First-principles data

Compound	Space group	Functional	Alloy formation enthalpy from the I-42d parent compounds MgGeP2 and BeGeP2 [meV per atom]
MgBe3Ge4P8	C2	LDA	38.58